Simulation summary

| formula | space group | system | theory | remark | result |
|---|---|---|---|---|---|
| CH6N3O4Re | P-1, #2 | under 4 GPa | HSE06+D3(BJ) | - | calculated smallest direct gap 4.501 eV; median energy of the optical transitions 9.525 eV |
| HfMn2Ni9 | P4/mmm, #123 | uniaxial strain ∥ [100]: +1.5%, transverse dimensions constant | HSE06 | - | magnetic moment 1.04 μB per atom |
| Pb3SnHgSe5 | R3m, #160 | - | LAK | doubtful: it includes the strain energy of another functional's geometry | formation energy -0.41 eV per atom |
| Te2AsPCl2 | Cm, #8 | - | PET-MAD-S 1.6+D3(BJ) (machine-learned potential) | - | bulk modulus 18 GPa |
| InGa3Al4N8 | P3m1, #156 | under 3 GPa | r2SCAN | - | electron effective mass 0.35 electron masses |
| C5H5NO3S | P2_1/c, #14 | under 3 GPa | rVV10 | doubtful | hole mass (harmonic mean over directions) 6.575 m_e |
| Hf3NiP | Cmcm, #63 | - | PBEsol | without LO-TO splitting | highest zone-center phonon 421 cm⁻¹ |
| C6H2F4 | P2_1/c, #14 | - | DD-RSH-CAM | - | calculated band gap 7.31 eV |
| Mg3La4Sn | R-3m, #166 | constrained to the Mg3Y4Sn lattice | r2SCAN | - | density of states within about 0.2 eV of the Fermi level 0.797 states/eV per atom |
| W2Ru5Pt | Amm2, #38 | - | PET-OMat-S (machine-learned potential) | - | volume 14.5 Å³ per atom |
| CdHfSi2O7 | C2, #5 | - | v2-sregTM | - | electron effective mass 0.48 electron masses |
| In5As2P2Sb | P1, #1 | P1 configuration, 56% heteroatomic pairs | r2SCAN | - | calculated band gap 0.35 eV |
| Lu2C | P-3m1 | on the lattice of Sc2C | PET-OMat-S (machine-learned potential) | - | shear modulus (Hill average) 34.16 GPa; Young's modulus (Hill average) 93.17 GPa; elastic constant C11 205.0 GPa; elastic constant C12 90.43 GPa; elastic constant C13 53.78 GPa; elastic constant C33 220.8 GPa |
| CoPt3Al12 | P4/mmm, #123 | - | PET-OMat-S (machine-learned potential) | - | lowest optical phonon at the zone centre (negative if imaginary) 31.38 cm⁻¹ |
| Zr4NbGa3 | I4/mmm | - | SG4 | - | volume 18.6 Å³ per atom |
| TiSn2O6 | P-31m, #162 | - | r2SCAN | - | density 6.213 g/cm³; mean distance to the nearest neighbour 2.016 Å; lattice constant a 5.194 Å; lattice constant c 4.362 Å; mean distance from the Ti site to its 6 nearest neighbours 2.000 Å |